## Sn3Rh2 [No. 194]
r2SCAN meta-GGA results
absorption of a small sphere in water (400 to 700 nm): 14 μm²/μm³
absorption of a small sphere in water (700 to 1350 nm): 6.9 μm²/μm³